Within DFT (r2SCAN), Os on Si's site in 4H-SiC in P63mc (in its lowest form at each charge) (remark: not checked against measurements) is found to have a lowest principal value of the elastic dipole (positive if it expands the crystal) (charge +1, Fermi level at the valence band top) of 4.1 eV, a middle principal value of the elastic dipole (positive if it expands the crystal) (charge +1, Fermi level at the valence band top) of 9.6 eV and a highest principal value of the elastic dipole (positive if it expands the crystal) (charge +1, Fermi level at the valence band top) of 11.0 eV.

The Y_Al–V_Al pair in wurtzite AlN in P63mc (most stable configuration on the diffusion path) was studied in hybrid DFT (HSE06) (remark: a rival form or path lies close; not checked against measurements), where its lowest principal value of the elastic dipole (positive if it expands the crystal) (charge -3, Fermi level at the valence band top) equals -10.7 eV, its middle principal value of the elastic dipole (positive if it expands the crystal) (charge -3, Fermi level at the valence band top) equals 41.9 eV and its highest principal value of the elastic dipole (positive if it expands the crystal) (charge -3, Fermi level at the valence band top) equals 43.7 eV.

Within DFT (r2SCAN), the S_i defect in α-Al2O3 (most stable configuration on the diffusion path) (remark: a rival form or path lies close; not checked against measurements) is found to have a lowest principal value of the elastic dipole (positive if it expands the crystal) (charge +2, Fermi level at the valence band top) of 26.3 eV, a middle principal value of the elastic dipole (positive if it expands the crystal) (charge +2, Fermi level at the valence band top) of 26.3 eV and a highest principal value of the elastic dipole (positive if it expands the crystal) (charge +2, Fermi level at the valence band top) of 44.6 eV.

The Al_Si–F_i pair in diamond cubic Si (lowest formation energy configuration for each q) was studied in DFT (r2SCAN), where its lowest principal value of the elastic dipole (positive if it expands the crystal) (charge 0) equals 7.4 eV, its middle principal value of the elastic dipole (positive if it expands the crystal) (charge 0) equals 7.4 eV and its highest principal value of the elastic dipole (positive if it expands the crystal) (charge 0) equals 16.7 eV.

Within DFT (PBEsol), the Al_Ti–V_Ti pair in C54 TiSi2 in Fddd (most stable configuration on the diffusion path) (remark: a rival form or path lies close; not checked against measurements) is found to have a lowest principal value of the elastic dipole (positive if it expands the crystal) of -6.1 eV, a middle principal value of the elastic dipole (positive if it expands the crystal) of -1.0 eV and a highest principal value of the elastic dipole (positive if it expands the crystal) of 2.4 eV.

The O_N–O_N pair in beta-Si3N4 (lowest formation energy configuration for each q) was studied in hybrid DFT (HSE06) (remark: the pair may not be bound; not checked against measurements), where its lowest principal value of the elastic dipole (positive if it expands the crystal) (charge +2, Fermi level at the valence band top) equals -3.6 eV, its middle principal value of the elastic dipole (positive if it expands the crystal) (charge +2, Fermi level at the valence band top) equals -3.6 eV and its highest principal value of the elastic dipole (positive if it expands the crystal) (charge +2, Fermi level at the valence band top) equals -2.7 eV.

C on O's site next to Ti on Hf's site in monoclinic HfO2 in P21/c (in its lowest form at each charge) was studied in DD-r2SCAN (remark: not checked against measurements), where its lowest principal value of the elastic dipole (positive if it expands the crystal) (charge +2, Fermi level at the valence band top) equals -8.0 eV, its middle principal value of the elastic dipole (positive if it expands the crystal) (charge +2, Fermi level at the valence band top) equals -5.9 eV and its highest principal value of the elastic dipole (positive if it expands the crystal) (charge +2, Fermi level at the valence band top) equals 2.4 eV.

The Fe_La defect in hexagonal La2O3 in P-3m1 (lowest formation energy configuration for each q) was studied in hybrid DFT (HSE06) (remark: the supercell may bias an open shell's anisotropy; not checked against measurements), where its lowest principal value of the elastic dipole (positive if it expands the crystal) (charge +2, Fermi level at the valence band top) equals -7.6 eV, its middle principal value of the elastic dipole (positive if it expands the crystal) (charge +2, Fermi level at the valence band top) equals -4.6 eV and its highest principal value of the elastic dipole (positive if it expands the crystal) (charge +2, Fermi level at the valence band top) equals 2.9 eV.

The B_Si–H_i pair in low quartz (SiO2) (lowest formation energy configuration for each q) was studied in DD-r2SCAN (remark: the supercell may bias an open shell's anisotropy; not checked against measurements), where its lowest principal value of the elastic dipole (positive if it expands the crystal) (charge +1, Fermi level at the valence band top) equals -4.2 eV, its middle principal value of the elastic dipole (positive if it expands the crystal) (charge +1, Fermi level at the valence band top) equals -3.8 eV and its highest principal value of the elastic dipole (positive if it expands the crystal) (charge +1, Fermi level at the valence band top) equals -1.7 eV.

Within hybrid DFT (HSE06), a vacancy of O next to interstitial H in bixbyite In2O3 in Ia-3 (in its lowest form at each charge) (remark: the pair may not be bound; not checked against measurements) is found to have a lowest principal value of the elastic dipole (positive if it expands the crystal) (charge +3, Fermi level at the valence band top) of 7.2 eV, a middle principal value of the elastic dipole (positive if it expands the crystal) (charge +3, Fermi level at the valence band top) of 10.6 eV and a highest principal value of the elastic dipole (positive if it expands the crystal) (charge +3, Fermi level at the valence band top) of 12.3 eV.

Within DFT (r2SCAN), the Ru_i defect in monoclinic ZrO2 in P21/c (most stable configuration on the diffusion path) (remark: a rival form or path lies close; the supercell may bias an open shell's anisotropy; not checked against measurements) is found to have a lowest principal value of the elastic dipole (positive if it expands the crystal) (charge +1, Fermi level at the valence band top) of 3.6 eV, a middle principal value of the elastic dipole (positive if it expands the crystal) (charge +1, Fermi level at the valence band top) of 10.8 eV and a highest principal value of the elastic dipole (positive if it expands the crystal) (charge +1, Fermi level at the valence band top) of 15.8 eV.

The N_O–N_O pair in monoclinic InGaZnO4 in P2/m (cation-ordered cell, minimum-energy defect configuration for every charge state) was studied in DD-r2SCAN (remark: the spin is unsure; the supercell may bias an open shell's anisotropy; not checked against measurements), where its lowest principal value of the elastic dipole (positive if it expands the crystal) (charge +2, Fermi level at the valence band top) equals 6.1 eV, its middle principal value of the elastic dipole (positive if it expands the crystal) (charge +2, Fermi level at the valence band top) equals 12.2 eV and its highest principal value of the elastic dipole (positive if it expands the crystal) (charge +2, Fermi level at the valence band top) equals 21.2 eV.

Within hybrid DFT (HSE06), the N_O defect in argutite (GeO2) (lowest formation energy configuration for each q) (remark: the supercell may bias an open shell's anisotropy; not checked against measurements) is found to have a lowest principal value of the elastic dipole (positive if it expands the crystal) (charge 0) of 2.4 eV, a middle principal value of the elastic dipole (positive if it expands the crystal) (charge 0) of 3.8 eV and a highest principal value of the elastic dipole (positive if it expands the crystal) (charge 0) of 4.4 eV.

Within DFT (r2SCAN), the Ge_C–O_C pair in diamond (C) (lowest formation energy configuration for each q) is found to have a lowest principal value of the elastic dipole (positive if it expands the crystal) (charge +1, Fermi level at the valence band top) of 22.8 eV, a middle principal value of the elastic dipole (positive if it expands the crystal) (charge +1, Fermi level at the valence band top) of 33.7 eV and a highest principal value of the elastic dipole (positive if it expands the crystal) (charge +1, Fermi level at the valence band top) of 54.6 eV.

The W_Cu defect in C16 CuAl2 was studied in RPBE (remark: not checked against measurements), where its lowest principal value of the elastic dipole (positive if it expands the crystal) equals 4.8 eV, its middle principal value of the elastic dipole (positive if it expands the crystal) equals 6.0 eV and its highest principal value of the elastic dipole (positive if it expands the crystal) equals 6.0 eV.

Within RPBE, the Ta_Ti–V_Ti pair in rock salt TiN in Fm-3m (most stable configuration on the diffusion path) (remark: not checked against measurements) is found to have a lowest principal value of the elastic dipole (positive if it expands the crystal) of -1.3 eV, a middle principal value of the elastic dipole (positive if it expands the crystal) of -1.1 eV and a highest principal value of the elastic dipole (positive if it expands the crystal) of -0.6 eV.

The Mo_Ga defect in wurtzite GaN in P63mc (lowest formation energy configuration for each q) was studied in DFT (r2SCAN) (remark: not checked against measurements), where its lowest principal value of the elastic dipole (positive if it expands the crystal) (charge +3, Fermi level at the valence band top) equals 2.8 eV, its middle principal value of the elastic dipole (positive if it expands the crystal) (charge +3, Fermi level at the valence band top) equals 14.3 eV and its highest principal value of the elastic dipole (positive if it expands the crystal) (charge +3, Fermi level at the valence band top) equals 14.3 eV.

The W_Hf–O_i pair in monoclinic HfZrO4 in Pc (alloy with ordered site occupancies, energetically preferred defect structure taken separately for each charge) was studied in hybrid DFT (HSE06) (remark: the supercell may bias an open shell's anisotropy; not checked against measurements), where its lowest principal value of the elastic dipole (positive if it expands the crystal) (charge -1, Fermi level at the valence band top) equals 3.4 eV, its middle principal value of the elastic dipole (positive if it expands the crystal) (charge -1, Fermi level at the valence band top) equals 4.8 eV and its highest principal value of the elastic dipole (positive if it expands the crystal) (charge -1, Fermi level at the valence band top) equals 10.6 eV.

Within DFT (PBEsol), the Au_Ni–V_Ni pair in MnP-type NiSi (most stable configuration on the diffusion path) (remark: a rival form or path lies close; not checked against measurements) is found to have a lowest principal value of the elastic dipole (positive if it expands the crystal) of 6.5 eV, a middle principal value of the elastic dipole (positive if it expands the crystal) of 6.5 eV and a highest principal value of the elastic dipole (positive if it expands the crystal) of 6.7 eV.

Within DFT (r2SCAN), a substitutional vanadium impurity in hcp Ru in P63/mmc (remark: the same calculation in PBEsol missed its lab check) is found to have a lowest principal value of the elastic dipole (positive if it expands the crystal) of -1.1 eV, a middle principal value of the elastic dipole (positive if it expands the crystal) of -1.1 eV and a highest principal value of the elastic dipole (positive if it expands the crystal) of -0.3 eV.

Within DFT (PBEsol), the Sn_Ir–V_Ir pair in face-centered cubic Ir (most stable configuration on the diffusion path) (remark: this method missed its lab check) is found to have a lowest principal value of the elastic dipole (positive if it expands the crystal) of -4.1 eV, a middle principal value of the elastic dipole (positive if it expands the crystal) of 0.1 eV and a highest principal value of the elastic dipole (positive if it expands the crystal) of 1.1 eV.

The Mn_i defect in B4 ZnO (most stable configuration on the diffusion path) was studied in DFT (PBEsol) (remark: a rival form or path lies close; the supercell may bias an open shell's anisotropy; not checked against measurements), where its lowest principal value of the elastic dipole (positive if it expands the crystal) (charge +2, Fermi level at the valence band top) equals 14.5 eV, its middle principal value of the elastic dipole (positive if it expands the crystal) (charge +2, Fermi level at the valence band top) equals 16.4 eV and its highest principal value of the elastic dipole (positive if it expands the crystal) (charge +2, Fermi level at the valence band top) equals 18.3 eV.

Within hybrid DFT (HSE06), a vacancy of O in HfSiO4 in I41/amd (in its lowest form at each charge) (remark: not checked against measurements) is found to have a lowest principal value of the elastic dipole (positive if it expands the crystal) (charge 0) of -8.2 eV, a middle principal value of the elastic dipole (positive if it expands the crystal) (charge 0) of -3.8 eV and a highest principal value of the elastic dipole (positive if it expands the crystal) (charge 0) of -3.2 eV.

Within DFT (r2SCAN), the Cu_W–V_W pair in cubic W in Im-3m (most stable configuration on the diffusion path) (remark: the same calculation in PBEsol missed its lab check) is found to have a lowest principal value of the elastic dipole (positive if it expands the crystal) of -18.0 eV, a middle principal value of the elastic dipole (positive if it expands the crystal) of -16.5 eV and a highest principal value of the elastic dipole (positive if it expands the crystal) of -16.5 eV.